Relaxed structures from a DFT study of Mo substituting for Ni at the coincidence interface of NiAl(110) with Ru(0001)

They can include metastable forms and reference structures, such as a clean host or a free molecule. Learned potentials proposed many of the starting structures, and made any amorphous part.

A periodic cell (Al56MoNi55Ru60), relaxed in r2SCAN with the first 31 atoms held:
172
Lattice="0 8.0993 0 -11.4542 -4.0497 0 -1.27 0 22.9982" pbc="T T T"
Ru -9.828 -2.694 18.972
Ru -12.131 -1.323 18.952
Ru -7.493 -1.332 18.971
Ru -9.79 0.001 18.965
Ru -5.289 0.001 19.039
Ru -12.131 1.324 18.952
Ru -7.493 1.334 18.971
Ru -2.93 1.272 18.964
Ru -9.828 2.695 18.972
Ru -5.188 2.766 18.962
Ru -12.036 4.05 19.011
Ru -7.566 4.05 18.987
Ru -5.188 5.334 18.962
Ru -2.93 6.829 18.964
Ru -2.924 4.05 19.089
Al -11.429 -2.161 21.174
Al -8.602 -2.043 21.175
Ni -7.287 0.001 21.225
Ni -4.118 0.001 21.246
Ni -1.669 0.001 21.24
Al -5.777 1.871 21.181
Al -8.602 2.044 21.175
Al -11.429 2.162 21.174
Al -2.874 2.252 21.186
Ni -9.928 4.05 21.223
Ni -4.55 4.05 21.21
Ni -1.196 4.05 21.193
Al -2.874 5.849 21.186
Al -5.777 6.229 21.181
Ni -10.062 0.001 21.402
Ni -7.091 4.05 21.38
Ni -8.764 -2.045 0.229
Ni -5.883 -2.005 0.232
Al -4.439 0.001 0.213
Ni -8.763 2.05 0.23
Ni -5.883 2.009 0.232
Ni -3.024 2.037 0.204
Ni -0.17 2.038 0.2
Al -10.217 4.051 0.196
Al -1.595 4.051 0.211
Ni -3.022 6.066 0.204
Ni -0.172 6.066 0.2
Al -10.201 0.003 0.295
Al -7.32 0.002 0.274
Al -1.603 0.003 0.298
Al -7.314 4.053 0.254
Al -4.444 4.053 0.305
Ni -8.759 4.054 2.237
Al -10.188 -2.025 2.256
Al -7.315 -2.021 2.259
Ni -8.75 0.004 2.277
Ni -5.867 0.004 2.259
Ni -3.027 0.003 2.28
Ni -0.157 0.004 2.266
Al -10.188 2.032 2.256
Al -7.314 2.028 2.26
Al -4.445 2.024 2.261
Al -1.59 2.028 2.255
Ni -5.883 4.054 2.271
Ni -3.004 4.053 2.265
Ni -0.173 4.054 2.268
Al -4.445 6.082 2.261
Al -1.591 6.078 2.256
Ni -11.61 -2.024 4.284
Ni -8.736 -2.016 4.274
Al -10.177 0.003 4.283
Al -7.294 0.003 4.287
Al -4.449 0.003 4.304
Al -1.587 0.003 4.296
Ni -11.61 2.03 4.284
Ni -8.737 2.022 4.274
Ni -5.874 2.033 4.283
Ni -3.015 2.026 4.287
Al -10.168 4.053 4.273
Al -7.318 4.053 4.274
Al -4.442 4.052 4.279
Al -1.581 4.053 4.282
Ni -5.874 6.072 4.282
Ni -3.015 6.079 4.288
Al -10.156 -2.023 6.292
Al -7.301 -2.02 6.306
Ni -11.608 0.002 6.3
Ni -8.72 0.002 6.293
Ni -5.875 0.002 6.349
Ni -3.019 0.001 6.35
Al -10.157 2.027 6.292
Al -7.301 2.025 6.306
Al -4.441 2.02 6.317
Al -1.578 2.024 6.315
Ni -11.576 4.052 6.293
Ni -8.738 4.052 6.3
Ni -5.875 4.052 6.283
Ni -3.002 4.052 6.282
Al -4.441 6.083 6.317
Al -1.577 6.08 6.316
Ni -11.549 -2.032 8.319
Ni -8.728 -2.036 8.344
Al -10.17 0.002 8.268
Al -1.543 0.002 8.283
Ni -11.547 2.037 8.321
Ni -8.729 2.041 8.344
Al -10.151 4.053 8.347
Al -7.311 4.053 8.287
Al -4.448 4.052 8.255
Al -1.549 4.054 8.322
Al -7.339 0.003 8.352
Al -4.417 0.004 8.388
Ni -5.882 1.995 8.356
Ni -3.012 2.031 8.378
Ni -5.879 6.11 8.356
Ni -3.014 6.075 8.377
Ni -5.874 4.055 10.165
Ni -11.461 0.005 10.338
Ni -8.901 0.005 10.262
Ni -2.756 0.008 10.345
Al -1.456 2.102 10.339
Ni -11.698 4.054 10.331
Al -1.463 6.007 10.338
Al -10.102 -2.17 10.388
Al -7.299 -1.974 10.421
Ni -5.979 0.003 10.364
Al -4.49 1.854 10.431
Al -7.299 1.982 10.421
Al -10.102 2.179 10.388
Ni -8.598 4.054 10.364
Al -4.485 6.253 10.432
Mo -3.101 4.051 10.539
Ru -1.389 4.055 12.538
Ru -10.592 -1.277 12.625
Ru -5.96 -1.344 12.633
Ru -8.2 0.003 12.604
Ru -3.728 0.005 12.626
Ru -10.59 1.286 12.626
Ru -5.962 1.35 12.633
Ru -8.282 2.734 12.63
Ru -10.495 4.054 12.556
Ru -5.959 4.055 12.62
Ru -8.282 5.373 12.63
Ru -1.387 1.273 12.652
Ru -3.669 2.671 12.674
Ru -3.671 5.436 12.679
Ru -1.387 6.832 12.652
Ru -9.809 -2.688 14.732
Ru -12.103 -1.352 14.723
Ru -7.513 -1.347 14.739
Ru -9.779 0.004 14.717
Ru -12.102 1.358 14.724
Ru -7.512 1.354 14.741
Ru -9.81 2.694 14.731
Ru -5.221 2.716 14.744
Ru -7.512 4.054 14.719
Ru -5.223 5.39 14.748
Ru -5.236 0.004 14.761
Ru -2.925 1.341 14.752
Ru -12.068 4.052 14.775
Ru -2.931 4.051 14.775
Ru -2.925 6.766 14.751
Ru -3.715 0.002 16.847
Ru -10.538 4.051 16.842
Ru -1.397 4.053 16.821
Ru -5.971 -1.354 16.868
Ru -10.559 -1.337 16.872
Ru -8.26 0 16.876
Ru -10.559 1.339 16.873
Ru -1.388 1.345 16.891
Ru -5.97 1.357 16.868
Ru -8.271 2.703 16.862
Ru -3.671 2.7 16.888
Ru -5.999 4.05 16.89
Ru -8.27 5.398 16.864
Ru -3.671 5.401 16.888
Ru -1.387 6.756 16.891

A periodic cell (Al56MoNi55Ru60), relaxed in r2SCAN with the first 31 atoms held:
172
Lattice="0 8.0993 0 -11.4542 -4.0497 0 -1.27 0 22.9982" pbc="T T T"
Ru -9.828 -2.694 18.972
Ru -12.131 -1.323 18.952
Ru -7.493 -1.332 18.971
Ru -9.79 0.001 18.965
Ru -5.289 0.001 19.039
Ru -12.131 1.324 18.952
Ru -7.493 1.334 18.971
Ru -2.93 1.272 18.964
Ru -9.828 2.695 18.972
Ru -5.188 2.766 18.962
Ru -12.036 4.05 19.011
Ru -7.566 4.05 18.987
Ru -5.188 5.334 18.962
Ru -2.93 6.829 18.964
Ru -2.924 4.05 19.089
Al -11.429 -2.161 21.174
Al -8.602 -2.043 21.175
Ni -7.287 0.001 21.225
Ni -4.118 0.001 21.246
Ni -1.669 0.001 21.24
Al -5.777 1.871 21.181
Al -8.602 2.044 21.175
Al -11.429 2.162 21.174
Al -2.874 2.252 21.186
Ni -9.928 4.05 21.223
Ni -4.55 4.05 21.21
Ni -1.196 4.05 21.193
Al -2.874 5.849 21.186
Al -5.777 6.229 21.181
Ni -10.062 0.001 21.402
Ni -7.091 4.05 21.38
Ni -8.772 -2.046 0.227
Ni -5.891 -2.006 0.23
Al -4.447 0 0.211
Ni -8.773 2.049 0.233
Ni -5.893 2.007 0.231
Ni -3.032 2.035 0.199
Ni -0.178 2.037 0.192
Al -10.224 4.049 0.196
Al -1.604 4.051 0.214
Ni -3.03 6.066 0.205
Ni -0.179 6.065 0.206
Al -10.21 0.003 0.297
Al -7.331 0 0.274
Al -1.61 -0.001 0.298
Al -7.322 4.051 0.256
Al -4.451 4.051 0.308
Ni -8.778 4.049 2.24
Al -10.2 -2.028 2.252
Al -7.332 -2.025 2.261
Ni -8.769 0.001 2.279
Ni -5.887 0 2.251
Ni -3.041 0.001 2.27
Ni -0.169 0.003 2.26
Al -10.208 2.028 2.271
Al -7.333 2.026 2.261
Al -4.463 2.022 2.259
Al -1.609 2.026 2.25
Ni -0.188 4.048 2.268
Ni -5.901 4.051 2.275
Ni -3.018 4.051 2.276
Al -4.461 6.078 2.259
Al -1.601 6.075 2.269
Ni -11.631 -2.028 4.258
Ni -8.761 -2.02 4.287
Al -10.2 0.004 4.286
Al -7.316 -0.002 4.28
Al -4.481 -0.001 4.283
Al -1.608 -0.007 4.283
Ni -11.63 2.023 4.346
Ni -8.751 2.021 4.287
Ni -5.903 2.031 4.288
Ni -3.042 2.021 4.292
Al -10.193 4.044 4.277
Al -4.466 4.047 4.282
Al -7.341 4.051 4.276
Al -1.608 4.052 4.289
Ni -5.897 6.067 4.288
Ni -3.052 6.072 4.294
Al -10.169 -2.023 6.283
Al -7.329 -2.024 6.315
Ni -11.645 0.013 6.302
Ni -8.728 0.018 6.281
Ni -5.899 -0.002 6.335
Ni -3.078 -0.024 6.288
Al -10.187 2.028 6.325
Al -7.321 2.023 6.321
Al -4.473 2.018 6.321
Al -1.638 2.016 6.286
Ni -11.616 4.032 6.297
Ni -8.757 4.036 6.301
Ni -5.902 4.046 6.282
Ni -3.049 4.057 6.306
Al -4.483 6.073 6.328
Al -1.619 6.068 6.329
Al -1.641 -0.06 8.269
Al -10.164 0.054 8.267
Al -7.326 4.045 8.295
Al -4.482 4.051 8.301
Mo -11.63 -2.026 8.392
Ni -8.731 -2.041 8.375
Al -7.34 0.005 8.356
Al -4.458 -0.006 8.383
Ni -11.631 2.018 8.399
Ni -8.753 2.046 8.376
Ni -5.876 2 8.363
Ni -3.073 2.038 8.387
Al -10.163 4.01 8.387
Al -1.648 4.085 8.393
Ni -3.055 6.05 8.391
Ni -5.929 6.097 8.364
Ni -5.911 4.048 10.19
Ni -8.883 -0.007 10.265
Ni -2.861 0.015 10.317
Al -7.306 -1.961 10.435
Ni -11.36 0.021 10.406
Ni -5.94 0 10.377
Al -7.312 1.943 10.434
Al -4.515 1.935 10.434
Al -10.16 2.214 10.427
Ni -11.87 4.027 10.398
Ni -8.546 4.022 10.401
Ni -3.306 4.081 10.423
Al -1.63 5.861 10.428
Al -4.509 6.184 10.435
Al -10.125 -2.259 10.473
Al -1.666 2.295 10.476
Ru -10.496 4.045 12.542
Ru -1.405 4.066 12.533
Ru -5.948 -1.346 12.634
Ru -8.183 0.004 12.607
Ru -3.722 0.007 12.62
Ru -10.564 1.278 12.648
Ru -5.946 1.354 12.634
Ru -8.274 2.728 12.646
Ru -3.628 2.717 12.642
Ru -5.953 4.058 12.635
Ru -8.278 5.37 12.637
Ru -10.572 -1.266 12.658
Ru -1.36 1.287 12.665
Ru -3.636 5.4 12.656
Ru -1.364 6.817 12.651
Ru -9.801 -2.691 14.741
Ru -12.092 -1.346 14.728
Ru -7.501 -1.349 14.743
Ru -9.764 0.004 14.732
Ru -2.92 1.345 14.727
Ru -12.091 1.355 14.726
Ru -7.499 1.355 14.746
Ru -9.8 2.7 14.747
Ru -5.204 2.714 14.732
Ru -7.5 4.053 14.723
Ru -5.204 5.394 14.736
Ru -2.922 6.762 14.73
Ru -5.229 0.005 14.757
Ru -12.061 4.049 14.787
Ru -2.924 4.053 14.778
Ru -3.707 0.003 16.841
Ru -10.535 4.053 16.847
Ru -1.394 4.052 16.82
Ru -5.964 -1.356 16.864
Ru -10.557 -1.338 16.878
Ru -8.253 0 16.879
Ru -10.557 1.34 16.877
Ru -1.386 1.344 16.886
Ru -5.962 1.359 16.865
Ru -8.265 2.703 16.866
Ru -3.669 2.699 16.879
Ru -5.991 4.05 16.887
Ru -8.265 5.399 16.868
Ru -3.669 5.404 16.881
Ru -1.387 6.756 16.886

A slab (Al56MoNi55Ru60), relaxed in r2SCAN with the first 31 atoms held:
172
Lattice="0 8.0993 0 -11.4542 -4.0497 0 0 0 33.82" pbc="T T F"
Ru -9.828 -2.691 12.832
Ru -7.493 -1.33 12.831
Ru -9.79 0.003 12.825
Ru -7.493 1.337 12.831
Ru -2.93 1.274 12.824
Ru -9.828 2.698 12.832
Ru -0.677 2.729 12.812
Ru -5.188 2.769 12.822
Ru -7.566 4.053 12.847
Ru -5.188 5.337 12.822
Ru -0.677 5.376 12.812
Ru -2.93 6.832 12.824
Ru -5.289 0.003 12.898
Ru -0.582 0.003 12.871
Ru -2.924 4.053 12.949
Al -11.429 -2.158 15.034
Al -8.602 -2.04 15.035
Al -5.777 -1.868 15.041
Al -5.777 1.874 15.041
Al -8.602 2.047 15.035
Al -11.429 2.165 15.034
Al -2.874 2.255 15.046
Al -2.874 5.851 15.046
Ni -7.287 0.003 15.085
Ni -4.118 0.003 15.106
Ni -1.669 0.003 15.1
Ni -9.928 4.053 15.083
Ni -4.55 4.053 15.07
Ni -1.196 4.053 15.053
Ni -7.091 4.053 15.24
Ni -10.062 0.003 15.262
Ru -8.252 -2.699 6.512
Ru -5.961 -1.35 6.513
Ru -10.545 -1.343 6.512
Ru -8.248 0.006 6.511
Ru -3.679 0.006 6.515
Ru -10.544 1.35 6.512
Ru -5.961 1.357 6.514
Ru -1.382 1.356 6.515
Ru -8.252 2.706 6.512
Ru -3.672 2.697 6.514
Ru -10.537 4.055 6.504
Ru -5.963 4.056 6.519
Ru -1.384 4.055 6.508
Ru -3.672 5.409 6.515
Ru -1.382 6.751 6.515
Ru -9.795 -2.693 8.586
Ru -7.506 -1.347 8.592
Ru -9.792 0.003 8.574
Ru -5.219 0.003 8.579
Ru -0.631 0.003 8.587
Ru -7.506 1.354 8.593
Ru -2.922 1.353 8.585
Ru -9.795 2.699 8.585
Ru -5.214 2.706 8.591
Ru -0.631 2.7 8.581
Ru -7.505 4.052 8.573
Ru -2.928 4.053 8.587
Ru -5.214 5.4 8.594
Ru -0.631 5.406 8.581
Ru -2.923 6.752 8.584
Ru -8.268 -2.7 10.733
Ru -10.56 -1.337 10.742
Ru -5.967 -1.349 10.73
Ru -8.264 0.003 10.732
Ru -3.708 0.003 10.7
Ru -10.56 1.343 10.741
Ru -1.39 1.345 10.745
Ru -5.967 1.355 10.729
Ru -8.268 2.707 10.734
Ru -3.672 2.702 10.743
Ru -10.546 4.053 10.699
Ru -5.995 4.053 10.74
Ru -1.402 4.053 10.68
Ru -3.672 5.404 10.742
Ru -1.389 6.76 10.745
Ni -10.042 -2.045 17.095
Ni -7.16 -2.002 17.095
Al -8.6 0.003 17.135
Al -5.716 0.003 17.072
Al -0.039 0.003 17.057
Ni -7.16 2.009 17.096
Ni -4.3 2.037 17.067
Ni -1.449 2.039 17.063
Ni -10.041 2.052 17.095
Al -8.589 4.053 17.12
Al -2.875 4.053 17.074
Ni -4.3 6.069 17.067
Ni -1.45 6.067 17.064
Al -2.879 0.004 17.157
Al -5.721 4.053 17.17
Al -0.027 4.053 17.158
Al -8.597 -2.021 19.129
Al -5.728 -2.019 19.129
Ni -10.036 0.004 19.139
Ni -7.151 0.004 19.113
Ni -4.311 0.004 19.13
Ni -1.442 0.004 19.124
Al -8.597 2.028 19.129
Al -5.728 2.026 19.129
Al -2.876 2.03 19.123
Al -0.022 2.025 19.124
Ni -10.046 4.053 19.102
Ni -7.163 4.053 19.145
Ni -4.289 4.053 19.14
Ni -1.463 4.054 19.136
Al -2.876 6.077 19.124
Al -0.021 6.082 19.124
Ni -10.035 -2.018 21.141
Al -0.017 0.004 21.149
Ni -10.035 2.025 21.143
Al -8.607 4.053 21.145
Ni -7.158 -2.027 21.157
Al -8.587 0.004 21.151
Al -5.739 0.004 21.158
Al -2.873 0.004 21.155
Ni -7.158 2.034 21.159
Ni -4.303 2.026 21.162
Ni -1.454 2.029 21.159
Al -5.725 4.053 21.168
Al -2.881 4.053 21.173
Al -0.016 4.053 21.15
Ni -4.304 6.081 21.163
Ni -1.454 6.077 21.158
Al -8.601 -2.019 23.157
Al -5.732 -2.021 23.192
Ni -10.026 0.004 23.176
Ni -7.155 0.004 23.213
Ni -4.306 0.004 23.178
Ni -1.454 0.004 23.211
Al -8.601 2.027 23.157
Al -5.732 2.029 23.192
Al -2.879 2.028 23.193
Al -0.011 2.027 23.158
Ni -10.039 4.053 23.172
Ni -7.17 4.053 23.181
Ni -4.304 4.054 23.24
Ni -1.443 4.054 23.184
Al -2.879 6.079 23.194
Al -0.011 6.08 23.158
Ni -10.032 -2.02 25.164
Ni -7.198 -2.03 25.177
Al -11.442 0.004 25.172
Al -8.6 0.003 25.206
Al -5.74 0.004 25.239
Al -2.87 0.004 25.238
Al -0.011 0.004 25.206
Ni -10.033 2.028 25.165
Ni -7.198 2.038 25.178
Ni -4.306 2.03 25.227
Ni -1.414 2.037 25.18
Al -8.624 4.054 25.17
Al -5.75 4.054 25.226
Al -2.861 4.054 25.229
Ni -4.305 6.077 25.227
Ni -1.413 6.07 25.179
Ni -10.031 0.004 27.114
Ni -10.034 4.054 27.112
Ni -7.267 4.054 27.095
Ni -4.308 4.054 27.138
Ni -1.343 4.053 27.097
Ni -7.222 0.006 27.162
Ni -1.39 0.003 27.162
Al -11.433 -2.029 27.312
Al -8.632 -2.013 27.311
Al -11.433 2.036 27.313
Al -8.632 2.022 27.312
Al -5.819 2.098 27.335
Al -2.793 2.097 27.337
Al -5.819 6.011 27.336
Al -2.793 6.009 27.335
Mo -4.306 0.004 27.396

A slab (Al56MoNi55Ru60), relaxed in r2SCAN with the first 31 atoms held:
172
Lattice="0 8.0993 0 -11.4542 -4.0497 0 0 0 33.82" pbc="T T F"
Ru -9.828 -2.691 12.832
Ru -7.493 -1.33 12.831
Ru -9.79 0.003 12.825
Ru -7.493 1.337 12.831
Ru -2.93 1.274 12.824
Ru -9.828 2.698 12.832
Ru -0.677 2.729 12.812
Ru -5.188 2.769 12.822
Ru -7.566 4.053 12.847
Ru -5.188 5.337 12.822
Ru -0.677 5.376 12.812
Ru -2.93 6.832 12.824
Ru -5.289 0.003 12.898
Ru -0.582 0.003 12.871
Ru -2.924 4.053 12.949
Al -11.429 -2.158 15.034
Al -8.602 -2.04 15.035
Al -5.777 -1.868 15.041
Al -5.777 1.874 15.041
Al -8.602 2.047 15.035
Al -11.429 2.165 15.034
Al -2.874 2.255 15.046
Al -2.874 5.851 15.046
Ni -7.287 0.003 15.085
Ni -4.118 0.003 15.106
Ni -1.669 0.003 15.1
Ni -9.928 4.053 15.083
Ni -4.55 4.053 15.07
Ni -1.196 4.053 15.053
Ni -7.091 4.053 15.24
Ni -10.062 0.003 15.262
Ru -8.252 -2.699 6.513
Ru -5.961 -1.351 6.514
Ru -10.544 -1.343 6.512
Ru -8.248 0.006 6.511
Ru -3.679 0.006 6.516
Ru -10.544 1.35 6.513
Ru -5.961 1.357 6.515
Ru -1.383 1.355 6.516
Ru -8.252 2.706 6.512
Ru -3.672 2.697 6.515
Ru -10.538 4.055 6.505
Ru -5.963 4.056 6.519
Ru -1.384 4.055 6.509
Ru -3.672 5.409 6.515
Ru -1.382 6.751 6.516
Ru -9.795 -2.693 8.586
Ru -7.506 -1.347 8.592
Ru -9.793 0.003 8.575
Ru -5.219 0.003 8.58
Ru -0.631 0.003 8.588
Ru -7.506 1.354 8.594
Ru -2.922 1.353 8.586
Ru -9.795 2.699 8.586
Ru -5.214 2.706 8.592
Ru -0.631 2.7 8.581
Ru -7.505 4.052 8.574
Ru -2.928 4.053 8.588
Ru -5.214 5.4 8.595
Ru -0.631 5.406 8.582
Ru -2.923 6.752 8.584
Ru -8.268 -2.701 10.733
Ru -10.56 -1.337 10.742
Ru -5.967 -1.349 10.73
Ru -8.264 0.003 10.732
Ru -3.708 0.003 10.7
Ru -10.56 1.342 10.741
Ru -1.39 1.345 10.745
Ru -5.967 1.355 10.729
Ru -8.268 2.707 10.734
Ru -3.672 2.701 10.743
Ru -10.546 4.053 10.7
Ru -5.995 4.053 10.741
Ru -1.402 4.053 10.681
Ru -3.672 5.404 10.742
Ru -1.39 6.76 10.745
Ni -10.042 -2.046 17.098
Ni -7.163 -2.002 17.097
Al -8.602 0.002 17.137
Al -5.718 0.004 17.074
Al -0.037 0.004 17.058
Ni -7.162 2.009 17.093
Ni -4.3 2.037 17.065
Ni -1.446 2.039 17.065
Ni -10.04 2.052 17.085
Al -8.591 4.055 17.119
Al -2.872 4.053 17.075
Ni -4.301 6.068 17.066
Ni -1.447 6.068 17.061
Al -2.878 0.003 17.159
Al -5.724 4.053 17.171
Al -0.023 4.052 17.158
Al -8.608 -2.022 19.141
Al -5.731 -2.018 19.126
Ni -10.037 0.006 19.141
Ni -7.162 0.002 19.117
Ni -4.312 0.005 19.132
Ni -1.431 0.006 19.128
Al -8.599 2.029 19.126
Al -5.733 2.027 19.127
Al -2.873 2.03 19.12
Al -0.011 2.026 19.136
Ni -10.044 4.05 19.101
Ni -7.175 4.055 19.145
Ni -4.288 4.054 19.135
Ni -1.451 4.053 19.136
Al -2.871 6.078 19.122
Al -0.019 6.082 19.12
Al -2.876 0.004 21.148
Ni -10.035 2.027 21.131
Ni -10.034 -2.016 21.212
Ni -7.157 -2.023 21.157
Al -8.596 0.001 21.156
Al -5.736 0.007 21.151
Al -0.007 0.01 21.154
Ni -7.17 2.033 21.164
Ni -4.302 2.03 21.156
Ni -1.455 2.029 21.159
Al -8.608 4.059 21.154
Al -5.731 4.053 21.152
Al -2.875 4.057 21.157
Al -0.015 4.051 21.159
Ni -4.305 6.081 21.157
Ni -1.441 6.082 21.164
Al -8.587 -2.017 23.187
Al -5.721 -2.019 23.182
Ni -10.034 -0.011 23.192
Ni -7.144 -0.008 23.186
Ni -4.306 0.006 23.183
Ni -1.464 0.021 23.184
Al -8.581 2.03 23.164
Al -5.733 2.032 23.177
Al -2.89 2.031 23.183
Al -0.024 2.031 23.189
Ni -1.466 4.042 23.187
Ni -10.031 4.074 23.19
Ni -7.147 4.07 23.184
Ni -4.304 4.056 23.186
Al -2.877 6.081 23.179
Al -0.031 6.082 23.166
Ni -10.032 -2.017 25.204
Ni -7.13 -2.017 25.208
Al -8.557 -0.05 25.231
Al -5.723 0.004 25.219
Al -2.888 0.01 25.218
Al -0.054 0.064 25.232
Ni -7.129 2.033 25.209
Ni -4.334 2.033 25.209
Ni -1.481 2.031 25.21
Al -0.054 3.999 25.23
Al -8.556 4.115 25.229
Al -5.724 4.06 25.219
Al -2.887 4.053 25.222
Ni -4.278 6.081 25.21
Ni -1.482 6.081 25.21
Mo -10.032 2.032 25.284
Ni -4.304 0.007 27.147
Ni -4.308 4.057 27.147
Ni -10.035 -0.016 27.189
Ni -7.141 -0.006 27.154
Ni -1.473 0.021 27.154
Ni -1.465 4.044 27.155
Ni -10.028 4.082 27.187
Ni -7.143 4.071 27.154
Al -5.725 -2.018 27.337
Al -5.727 2.033 27.345
Al -2.886 2.035 27.337
Al -2.884 6.08 27.345
Al -8.584 -2.016 27.354
Al -8.515 2.031 27.418
Al -0.026 2.031 27.354
Al -0.096 6.085 27.417

A slab (Al56MoNi55Ru60), relaxed in r2SCAN with the first 31 atoms held:
172
Lattice="0 8.0993 0 -11.4542 -4.0497 0 0 0 33.82" pbc="T T F"
Ru -9.828 -2.691 12.832
Ru -7.493 -1.33 12.831
Ru -9.79 0.003 12.825
Ru -7.493 1.337 12.831
Ru -2.93 1.274 12.824
Ru -9.828 2.698 12.832
Ru -0.677 2.729 12.812
Ru -5.188 2.769 12.822
Ru -7.566 4.053 12.847
Ru -5.188 5.337 12.822
Ru -0.677 5.376 12.812
Ru -2.93 6.832 12.824
Ru -5.289 0.003 12.898
Ru -0.582 0.003 12.871
Ru -2.924 4.053 12.949
Al -11.429 -2.158 15.034
Al -8.602 -2.04 15.035
Al -5.777 -1.868 15.041
Al -5.777 1.874 15.041
Al -8.602 2.047 15.035
Al -11.429 2.165 15.034
Al -2.874 2.255 15.046
Al -2.874 5.851 15.046
Ni -7.287 0.003 15.085
Ni -4.118 0.003 15.106
Ni -1.669 0.003 15.1
Ni -9.928 4.053 15.083
Ni -4.55 4.053 15.07
Ni -1.196 4.053 15.053
Ni -7.091 4.053 15.24
Ni -10.062 0.003 15.262
Mo -0.62 0.004 4.76
Ru -1.431 1.438 6.412
Ru -10.441 4.052 6.405
Ru -1.432 6.667 6.413
Ru -8.243 -2.696 6.509
Ru -5.949 -1.353 6.509
Ru -10.539 -1.329 6.503
Ru -8.244 0.004 6.515
Ru -3.697 0.003 6.503
Ru -10.54 1.331 6.503
Ru -5.95 1.354 6.51
Ru -8.245 2.7 6.511
Ru -3.679 2.706 6.514
Ru -5.979 4.053 6.516
Ru -1.393 4.052 6.507
Ru -3.678 5.397 6.515
Ru -9.803 -2.684 8.598
Ru -7.501 -1.347 8.591
Ru -9.789 0.002 8.565
Ru -5.226 0.002 8.573
Ru -0.628 0.002 8.606
Ru -2.926 1.344 8.596
Ru -7.5 1.351 8.592
Ru -9.803 2.69 8.599
Ru -5.218 2.706 8.59
Ru -0.627 2.696 8.594
Ru -7.509 4.052 8.579
Ru -2.928 4.051 8.598
Ru -5.218 5.397 8.591
Ru -0.627 5.41 8.592
Ru -2.926 6.758 8.593
Ru -8.268 -2.7 10.731
Ru -5.966 -1.35 10.732
Ru -8.264 0.002 10.734
Ru -3.71 0.002 10.711
Ru -1.393 1.347 10.734
Ru -5.966 1.354 10.73
Ru -8.267 2.705 10.73
Ru -3.674 2.701 10.737
Ru -10.54 4.052 10.693
Ru -5.994 4.052 10.741
Ru -1.405 4.053 10.676
Ru -3.673 5.403 10.738
Ru -1.393 6.757 10.735
Ru -10.563 -1.341 10.753
Ru -10.564 1.344 10.752
Ni -10.042 -2.045 17.096
Ni -7.158 -2.001 17.095
Al -8.599 0.003 17.137
Al -5.714 0.003 17.077
Al -0.041 0.003 17.059
Ni -7.158 2.008 17.095
Ni -4.3 2.038 17.064
Ni -1.451 2.038 17.062
Ni -10.041 2.051 17.096
Al -8.59 4.053 17.117
Al -2.874 4.053 17.073
Ni -4.3 6.067 17.064
Ni -1.451 6.068 17.062
Al -2.882 0.003 17.162
Al -5.722 4.053 17.169
Al -0.026 4.053 17.157
Al -8.599 -2.021 19.128
Al -5.727 -2.018 19.129
Ni -10.036 0.004 19.141
Ni -7.151 0.003 19.121
Ni -4.31 0.004 19.149
Ni -1.445 0.004 19.133
Al -8.599 2.028 19.128
Al -5.727 2.025 19.129
Al -2.877 2.029 19.123
Al -0.021 2.024 19.122
Ni -10.046 4.053 19.101
Ni -7.165 4.053 19.14
Ni -4.289 4.053 19.133
Ni -1.462 4.054 19.131
Al -2.877 6.078 19.123
Al -0.021 6.082 19.123
Ni -10.035 -2.018 21.147
Ni -10.036 2.025 21.147
Al -8.606 4.053 21.142
Al -0.018 4.053 21.149
Ni -7.164 -2.022 21.152
Al -8.591 0.004 21.156
Al -5.731 0.004 21.175
Al -2.882 0.003 21.172
Al -0.015 0.004 21.154
Ni -7.164 2.029 21.154
Ni -4.304 2.033 21.167
Ni -1.449 2.024 21.155
Al -5.735 4.053 21.153
Al -2.872 4.053 21.158
Ni -4.304 6.074 21.168
Ni -1.448 6.083 21.154
Al -8.601 -2.018 23.161
Al -5.738 -2.02 23.181
Ni -10.041 0.004 23.18
Ni -7.151 0.004 23.212
Ni -1.46 0.004 23.209
Al -8.601 2.025 23.161
Al -5.738 2.027 23.181
Al -2.874 2.027 23.183
Al -0.011 2.025 23.163
Ni -10.025 4.053 23.175
Ni -7.171 4.053 23.178
Ni -4.305 4.054 23.187
Ni -1.444 4.053 23.182
Al -2.874 6.08 23.183
Al -0.011 6.082 23.162
Ni -4.307 0.004 23.256
Al -11.445 -4.046 25.181
Ni -10.033 -2.02 25.176
Ni -7.18 -2.004 25.172
Al -8.621 0.004 25.183
Ni -10.033 2.028 25.177
Ni -7.18 2.012 25.173
Ni -4.307 2.05 25.186
Ni -1.433 2.01 25.174
Al -8.596 4.054 25.189
Al -5.752 4.054 25.206
Al -2.861 4.053 25.209
Al -0.017 4.053 25.191
Ni -4.307 6.057 25.188
Ni -1.432 6.096 25.173
Al -5.703 0.004 25.317
Al -2.91 0.004 25.315
Ni -10.047 0.004 27.11
Ni -7.269 0.004 27.106
Ni -1.344 0.004 27.105
Ni -10.019 4.054 27.108
Ni -7.219 4.054 27.114
Ni -4.308 4.053 27.137
Ni -1.392 4.053 27.116
Al -2.832 6.064 27.25
Al -11.449 -2.022 27.319
Al -8.618 -2.021 27.319
Al -5.782 -2.035 27.251
Al -11.449 2.029 27.318
Al -8.618 2.029 27.318
Al -5.781 2.043 27.25
Al -2.832 2.043 27.251
